Calculations on the point defect Gd_Si in c-Si with DD-RSH-CAM yield a minimum Gd–Si interatomic distance in charge state +1 of 2.71 angstrom, a magnitude of the Gd displacement from its lattice site for defect charge +1 of 1.07 angstrom, a minimum Gd–Si interatomic distance in charge state 0 of 2.72 angstrom, a magnitude of the Gd displacement from its lattice site for defect charge 0 of 1.07 angstrom, a minimum Gd–Si interatomic distance in charge state -1 of 2.74 angstrom and a magnitude of the Gd displacement from its lattice site for defect charge -1 of 1.05 angstrom.